{"formula": "orthorhombic Ba2ZnSe3", "sg": "#62", "xc": "r2SCAN", "calculated density [g cm⁻³]": 5.31, "energy above the lowest-energy combination of other phases [meV/atom]": -5, "cohesive energy [eV atom⁻¹]": 4.07}
{"formula": "monoclinic K2Sr2ThO5", "sg": "#12", "xc": "r2SCAN", "average volume per atom [Å^3/atom]": 17.7}
{"formula": "tetragonal KCrThS4", "sg": "#107", "xc": "r2SCAN+rVV10, averaged at 300 K", "average hole effective mass [m0]": 0.65}
{"formula": "Li2PdSi2", "sg": "I41/amd", "xc": "r2SCAN", "calculated density [g cm⁻³]": 4.04, "energy above the lowest-energy combination of other phases [meV/atom]": 53, "cohesive energy [eV atom⁻¹]": 3.71, "Fermi-level density of states [per eV per atom]": 0.30}
{"formula": "tetragonal LiLuPd2", "sg": "#139", "xc": "r2SCAN", "calculated density [g cm⁻³]": 9.64, "cohesive energy [eV atom⁻¹]": 4.24, "Fermi-level density of states [per eV per atom]": 0.322}
{"formula": "tetragonal Ca3Al8B12", "sg": "#123", "xc": "PBEsol", "enthalpy of formation [eV atom⁻¹]": -0.25}
{"formula": "tetragonal Ba2SrCl6", "sg": "#139", "xc": "r2SCAN+rVV10", "static dielectric constant ε0": 7.0}
{"formula": "trigonal RbInW2O8", "sg": "#164", "xc": "HSE06", "theoretical band gap Eg [eV]": 6.34}